Calculated properties

Calculations on a C atom (bonded to 3 H and C) of intact adsorbed EtCOOH on surface of dried amorphous SiO₂, with exposed Si atoms under strain and 1.4 free OH per square nanometre (coverage = 0.69/nm2) with r²SCAN on r²SCAN+rVV10 geometries (remark: one small patch, and a learned potential made the glass; the surface is metastable, as it has a lower form; at best metastable, as a reacted form is lower) yield a ground-state partial charge on C from Bader analysis of 0.05 e, a Bader charge of C with the core hole (hole charge included) of -1.08 e and an adsorbate Bader electron gain in the core-hole state (overstates charge transfer) of 0.07.
Calculations on SiH₂I₂ on an initially clean (110) surface of InP (molecular adsorption, coverage 0.68 nm⁻²) with ωB97M-V//r²SCAN+rVV10 (remark: the same calculation in r2SCAN+rVV10 missed its lab check; at best metastable, as a reacted form is lower in r2SCAN+rVV10) yield an E_slab+ads − E_slab − E_ads,free of -1.04 eV.
Calculations on an O-Al2 dangling bond near the amorphous-Al₂O₃/monolayer-WSe₂ heterointerface (1.5 Å into the amorphous Al2O3 from interface 1, Fermi level at the VBM of monolayer WSe2, against H2 molecules) with r²SCAN+rVV10 (remark: one site in one model; not checked against measurements) yield a formation energy relative to the H-passivated site (q = -1) of 1.10 eV.
With HSE06 on r²SCAN geometries, we obtain for Fe on Si's site at the Lomer edge dislocation in Si (space group Fd-3m) (Burgers vector 1/2⟨110⟩, line along ⟨110⟩, glide plane (001), core structure: 5/7 ring, one defect per 15.4 Å of line) (remark: the same calculation in r2SCAN missed its lab check; the crystal between the cell's cores is strongly sheared) a binding energy to the dislocation (positive = attractive) at a Fermi level 0.23 eV above the VBM of 1.09 eV and a binding energy to the dislocation (positive = attractive) at a Fermi level 0.93 eV above the VBM of 1.27 eV.
With transition-state theory on ωB97M-V//r²SCAN+rVV10, we obtain for bis(2,4-dimethylpentadienyl)ruthenium adsorbed on hydroxylated monoclinic ZrO2(-111), with 4.5 bridging OH per nm² (1.33 nm² cell) (remark: not checked against measurements) an activation energy for molecular desorption from the Arrhenius equation at 250 °C of 1.11 eV, a log10 of the rate coefficient for molecular desorption in s⁻¹ at 150 °C of 4.4, a log10 of the rate coefficient for molecular desorption in s⁻¹ at 250 °C of 6.9, a log10 of the rate coefficient for molecular desorption in s⁻¹ at 350 °C of 8.6 and a log10 of the rate coefficient for molecular desorption in s⁻¹ at 450 °C of 9.8.
With LDA on r²SCAN+rVV10 geometries, we obtain for wurtzite AlN(0001) sandwiched between short-circuited W-terminated WN(0001) electrodes (tFE = 8 cation layers, WN (NiAs type) strained to match the FE, single domain, abrupt metal/FE interfaces) (remark: the same calculation in HSE06 missed its lab check) a Schottky barrier for electrons ΦBn (P away from the contact) of 1.96 eV, a Φn (P pointing toward the interface) of 2.67 eV, a p-type SBH (polarization away from the interface) of 2.38 eV and a Φp (P pointing toward the interface) of 1.67 eV.
With r²SCAN+rVV10, we obtain for wurtzite Al0.67Sc0.33N with Zn on 18.8% of the cation sites and compensating vacancies on 6.25% of the N sites (stress-free, one quasi-random Al23Sc16Zn9N45 cell, lowest unconstrained path found for polarization reversal in 48 formula units) (remark: not checked against measurements) a polarization reversal barrier of 27.0 meV per formula unit.
Calculations on an additional copper atom in the amorphous HfO₂ matrix (q = +2 e, Fermi level in mid-gap, arithmetic mean over the global-minimum sites of the cells) with HSE06 on r²SCAN geometries (remark: not checked against measurements; a learned potential made the glass; the glass settled further in some cells) yield an E_sol (ref. free Cu atom) of -1.99 eV.
With DFT (r2SCAN), we obtain for the H interstitial complexed with a N substitutional on C in 4H-CSi (4H polytype, charge 0, on the C site with 4 Si at 1.89 Å, atom: N with 4 Si at 1.84 to 1.93 Å, part of the defect) a ground-state q_Bader(N) of -2.30 e.
Calculations on gaseous CoS (name: cobalt monosulfide) with binary-encounter-Bethe (BEB) theory on Hartree-Fock orbitals with an ωB97M-V threshold (remark: not checked against measurements; Hartree-Fock's electronic state may differ from DFT's) yield a maximum total electron-impact ionization cross section of 6.76 Å² and an electron energy at the peak of the ionisation cross section of 64 eV.
With r²SCAN+rVV10, we obtain for the reaction O-H* + hexyne → O-(hexyne·H)* (hexyne = 3-hexyne) on amorphous Al₂O₃ with 7.2 OH/nm² (cell footprint 1.11 nm²) (remark: not checked against measurements; includes a surface proton's move; one patch of a glass that a learned potential made; the slab has a lower form) an energy of the adsorbed products relative to the separated reactants, with surface annealing of -0.66 eV.
Calculations on BCuIr (space group Fdd2) (structure optimized with r2SCAN, axes chosen so that b > a > c) with r²SCAN + Boltzmann transport with a constant mean free path (remark: this method missed its lab check; the bands' parts of the mean Hall coefficient nearly cancel, so unequal scattering could change even its sign) yield a Hall carrier density at 295 K from the absolute value of the average Hall coefficient of 2.40 ×10²² cm⁻³ and a Hall mobility per nm of mean free path at 295 K of 0.687 cm²/Vs.
Calculations on La on Hf's site next to interstitial H in monoclinic HfO2 (space group P21/c) (charge -1, spin 1/2, about C1 symmetry, nucleus: O with 4 Hf at 2.09 to 2.38 Å, 2.18 Å from the atom with the most spin) with hybrid DFT (HSE06) (remark: this charge is never the stable one) yield a principal component of A(¹⁷O) with the smallest absolute value of 4.47 MHz, a ¹⁷O HFC principal value Aii (second largest in magnitude) of 7.07 MHz, a ¹⁷O A-tensor eigenvalue of largest magnitude of -12.2 MHz and a core spin-polarisation contribution to A_iso(¹⁷O) of 2.67 MHz.
With DFT (r2SCAN), we obtain for an O atom (bonded to 2 In and 1 Zn; 2.39 Å from the defect) at interstitial H (charge +1; as a hydroxyl; nearest metals Zn at 2.5 Å, Zn at 2.6 Å, In at 2.7 Å, In at 3.0 Å and Zn at 3.3 Å) in amorphous oxide with a metal composition of In:Ga:Zn = 5:1:6 (remark: not checked against measurements; a learned potential made the glass; without the cell's charged background, about 0.2 eV higher per unit of positive charge; with the core hole its sign may differ) an O 1s binding energy shift without final-state effects, relative to the O average in the defect-free film of -0.18 eV and a ΔEB(O 1s, initial state) with respect to the same site in the defect-free cell of 0.16 eV.
With harmonic transition-state theory on r²SCAN+rVV10//rev-vdW-DF2, we obtain for the bond-breaking step that turns adsorbed AlCl₂F into adsorbed AlClF plus chlorine adatom on Al/Ir-terminated IrAl(110) (remark: the same calculation in rev-vdW-DF2 missed its lab check on barriers) a log10(kf/s⁻¹) at 200 °C of 9.0, a log10(kf/s⁻¹) at 300 °C of 9.6, a log10(kf/s⁻¹) at 400 °C of 10.1, a 300 °C reverse rate constant per site at unit coverages, log10(k/s⁻¹) of 9.6 and a log10 of the reaction probability per gas-surface collision at 300 °C of 0.0.
Calculations on the perovskite polymorph of NdLuO₃ (fully relaxed Pnma, axes apc ≤ bpc ≤ cpc, single-domain response at 0 K and constant strain) with r²SCAN+rVV10 with PBEsol's Born charges and ε∞ yield a min. principal dielectric constant (static) of 21.0, a principal static dielectric constant ε2 (ε1 ≤ ε2 ≤ ε3) of 24.5 and a static relative permittivity εr (maximum principal value) of 28.0.
Calculations on *HCHO → *HCO + *H on NbSi₂(10-12) (Si-terminated) with optB88-vdW//rev-vdW-DF2 (remark: the same calculation in rev-vdW-DF2 missed its lab check; the surface itself rearranges) yield an activation energy (Ea) relative to the adsorbed reactant state of 1.20 eV and an apparent activation energy relative to the gas-phase reactant of -0.78 eV.
Calculations on H interstitial in amorphous Ga-Zn-O (Ga:Zn = 5:1) (charge -1, H coordinated by 2 Ga (1.68 Å, 1.97 Å), nearest-neighbour O of H at 2.40 Å) with DFT (r2SCAN) (remark: a learned potential made the glass; this method's wavenumbers just missed their lab check) yield a highest harmonic vibrational frequency of H of 1557 cm⁻¹ and a Bader charge of the hydrogen atom of -0.49 e.
Calculations on AlN (space group P63mc) (wurtzite structure, in shear on (0001) along [1-100], other stresses relaxed) with DFT (r2SCAN) yield a bond distance r_Al–N (bond with the largest elongation, shear strain 0%) of 1.887 Å, a bond distance r_Al–N (bond with the largest elongation, shear strain 1.4%) of 1.890 Å, a bond distance r_Al–N (bond with the largest elongation, shear strain 3.5%) of 1.896 Å, a bond distance r_Al–N (bond with the largest elongation, shear strain 7%) of 1.907 Å, a bond distance r_Al–N (bond with the largest elongation, shear strain 10.5%) of 1.917 Å and a bond distance r_Al–N (bond with the largest elongation, shear strain 14%) of 1.929 Å.
With hybrid DFT (HSE06), we obtain for V_O with 2 N substituting for 2 adjacent O, near the amorphous HfO₂/amorphous In₂O₃ interface (2.4 Å into the a-In₂O₃ from interface 1) (remark: one site in one model; shallow levels aren't counted; a nearby site is lower; a lower state of another sort isn't counted; includes a wider rearrangement of the stack) a q(EF = E_VBM), a-In₂O₃ of 4 e and a stable charge state with the Fermi level at the conduction band minimum of a-In₂O₃ of 0.00 e.
Calculations on Mo in place of one Si atom 0.3 Å below the Si-terminated C49-TiSi2(021) surface (axes a < c < b) with RPBE on rescaled rev-vdW-DF2 geometries (remark: the same calculation in rev-vdW-DF2 missed its lab check on pure metals; the real surface would probably be partly covered by its own adatoms) yield a substitution energy of Mo for Si relative to bulk Mo and bulk Si of 1.73 eV and an impurity segregation energy, E(this site) − E(same site type 5.1 Å deep) of -0.33 eV.
With DFT (r2SCAN), we obtain for a Zn atom (bonded to 3 O; 3.94 Å from the defect) at an O vacancy (charge +2; the missing O was bonded to 1 In and 3 Zn; nearest metals Zn at 2.0 Å, Zn at 2.2 Å, In at 2.4 Å, Zn at 2.7 Å and Zn at 3.3 Å) in amorphous indium zinc oxide with an atomic In:Zn ratio of 1:2 (remark: such values missed their lab check; a learned potential made the glass; includes a lasting rearrangement of the glass) a ⁶⁷Zn NQCC (C_Q) of 48.9 MHz and an electric-field-gradient (EFG) asymmetry η of 0.20.
With PBEsol + Landauer transport, we obtain for the hcp Ru(0001) / C11b Re2Al(103) junction (bottom-up layer order, 18:6 surface-cell ratio, up to 2.8% applied strain, close-packed rows parallel) (remark: the same calculation in r2SCAN missed its lab check on sharp joins of pure metals; an idealized interface; a lower structure may exist) an area-specific resistance of 1.48 fΩ m², an electron reflection coefficient R (mean), bottom Ru side incidence of 76.7 %, a mean electron reflection probability for incidence from the upper Re₂Al of 38.2 % and an area-normalised Landauer conductance, G/A of 0.3874 ×10¹⁵ S/m².
With rev-vdW-DF2, we obtain for the bond-breaking step that turns adsorbed CH₃CHCH into adsorbed CH₃CHC plus hydrogen adatom on Al/Co-terminated CoAl(110) a transition-state C–H bond length for the bond being broken of 1.56 Å, a ν‡ (magnitude of the imaginary frequency, fixed slab) of 653 cm⁻¹, a net Bader charge on the adsorbate in the activated complex of -0.78 e and an E_ZPE(TS) − E_ZPE(IS) of -0.13 eV.